one-shot HSE06 on r²SCAN+rVV10 orbitals and geometries run on a free-standing (111) film of 4 cation layers cut from cubic (Fm-3m) ZrO2, bare, held to its symmetry (remark: not checked against measurements; keeps its phase only while its symmetry is held; the k-mesh can miss a band edge) finished: electron affinity from the bulk CBM, averaged over both surfaces = 2.78 eV